- the gas-phase protolysis NbF5 + N2H4 → Nb(NH2NH)F4 + HF: transition-state theory with Eckart tunneling on CCSD(T)//ωB97X-D3(BJ) (remark: the same calculation in ωB97M-V missed its lab check on rates; the pair may be trapped as a complex; its basis overbinds saddles with such heavy atoms, so the barrier is probably too low) log₁₀ of the rate coefficient in cm³ molecule⁻¹ s⁻¹ at 100 °C in the high-pressure limit -16.8, log₁₀ of the rate coefficient in cm³ molecule⁻¹ s⁻¹ at 200 °C in the high-pressure limit -16.3, log₁₀ of the rate coefficient in cm³ molecule⁻¹ s⁻¹ at 300 °C in the high-pressure limit -16.0, log₁₀ of the rate coefficient in cm³ molecule⁻¹ s⁻¹ at 400 °C in the high-pressure limit -15.7
- the gas-phase silylation WF6 + SiHCl3 → W(SiCl3)F5 + HF: transition-state theory with Eckart tunneling on r²SCAN-D4//ωB97X-D3(BJ) (remark: not checked against measurements) log₁₀ of the rate coefficient in cm³ molecule⁻¹ s⁻¹ at 100 °C in the high-pressure limit -44.5, log₁₀ of the rate coefficient in cm³ molecule⁻¹ s⁻¹ at 200 °C in the high-pressure limit -38.1, log₁₀ of the rate coefficient in cm³ molecule⁻¹ s⁻¹ at 300 °C in the high-pressure limit -34.0, log₁₀ of the rate coefficient in cm³ molecule⁻¹ s⁻¹ at 400 °C in the high-pressure limit -31.0